Compound	Space group	Theory	Remark	Formation energy per atom [eV atom⁻¹]	lab value
monoclinic Hf2TeSe7	Pm	PBEsol	-	-0.75	-
monoclinic La5Nb2O12	C2/m	HSE06	doubtful: it includes the strain energy of another functional's geometry	-3.43	-
monoclinic Al3InAsSb3	Cm	OFR2	-	-0.26	-
orthorhombic Ta5MoSi8	Amm2	LDA	doubtful: it includes the strain energy of another functional's geometry	-0.43	-
hexagonal AgF	P63/mmc	vdW-DF3-opt1	doubtful: it includes the strain energy of another functional's geometry	-0.98	AgF (fluorargyrite): formation enthalpy = -48.9 kcal/mol (298 K)
orthorhombic Ag3AuCu2Ga4	Amm2	r2SCAN	-	0.01	-
monoclinic Au7CdInGa2	C2	SevenNet-0 (machine-learned potential)	-	-0.17	-
trigonal Ti2NbRu6Al3	P-3m1	optB86b-vdW	doubtful: it includes the strain energy of another functional's geometry	-0.72	-
triclinic W2MoCrC3N	P1	HSE06	doubtful: it includes the strain energy of another functional's geometry	0.05	-
tetragonal Mn2CoAl	P4mm	PBEsol	doubtful	-0.26	-
orthorhombic YAu3	Pmmn	HSE06	-	-0.73	-
monoclinic NbSn3S8	C2/m	HSE06+D3(BJ)	doubtful: it includes the strain energy of another functional's geometry	-0.70	-
monoclinic Cs2Po5	C2/m	vdW-DF-C09	doubtful: it includes the strain energy of another functional's geometry	-0.56	-
triclinic RbK3Sn2I12	P1	rSCAN	doubtful: it includes the strain energy of another functional's geometry	-1.14	-
monoclinic Pd8Zn2Sb	C2/m	HSE06	doubtful: it includes the strain energy of another functional's geometry	-0.55	-
TaW2S4Te2	Cm	PET-OMat-S (machine-learned potential)	doubtful: it includes the strain energy of another functional's geometry	-0.63	-